Computed values

Compound & Space group & Case & Functional & Result \\
\hline
GeRu$_2$Sn & P4/mmm, No. 123 & neutral vacant tin site, periodic cell with 32 atoms & HSE03 & density of electronic states g(E) within roughly 0.4 eV on either side of the Fermi level 0.251 states/eV per atom \\
Al$_5$Co$_2$Ir$_3$ & C2/m, No. 12 & - & DFT-HSE06 & density of electronic states g(E) within roughly 0.4 eV on either side of the Fermi level 0.270 states/eV per atom \\
Fe$_2$Ge$_2$Yb & I4/mmm, No. 139 & zinc substituting for germanium, 1-in-10 replacement & r2SCAN+rVV10 & density of electronic states g(E) within roughly 0.4 eV on either side of the Fermi level 2.217 states/eV per atom; spin polarisation in the vicinity of the Fermi level 11.81 %; cell spin magnetic moment 24.33 μ_B; maximum site-projected spin moment 2.705 μ_B \\
Ag$_3$BaSb$_2$ & C2/m, No. 12 & - & DFT-PBEsol & density of electronic states g(E) within roughly 0.4 eV on either side of the Fermi level 0.244 states/eV per atom \\